Calculated properties

We ran r2SCAN on HSE06 geometries on the Be–Mg complex (Be<sub>C</sub>–Mg<sub>C</sub>) in C (space group Fd-3m, No. 227) (charge +1, spin 1/2, about Cs symmetry, nucleus: C with 3 C at 1.47 to 1.51 Å and 1 Mg at 2.06 Å, 2.84 Å from the atom with the most spin) (remark: in a test radical the isotropic part was over 25% off the all-electron value) and found that its carbon-13 contact hyperfine coupling is 5.95 MHz and its dipolar part of the ¹³C hyperfine interaction, (A∥ − A<sub>iso</sub>)/2 is -3.33 MHz.

When the B–S complex (B<sub>Si</sub>–S<sub>C</sub>) in 4H-SiC (4H polytype, charge 0, spin 1/2, on the hexagonal site of C and the hexagonal site of Si, about Cs symmetry, nucleus: C with 4 Si at 1.89 Å, 3.57 Å from the atom with the most spin, mean of 2 alike) is calculated with hybrid DFT (HSE06) (remark: the cell is far too small for this state; sensitive to the k-mesh), the carbon-13 contact hyperfine coupling is 32.3 MHz, the dipolar part of the ¹³C hyperfine interaction, (A∥ − A<sub>iso</sub>)/2 is -0.20 MHz, the Voronoi spin population of the atom is 0.006 electrons and the s-orbital spin population in the atom's PAW sphere is 0.004 electrons.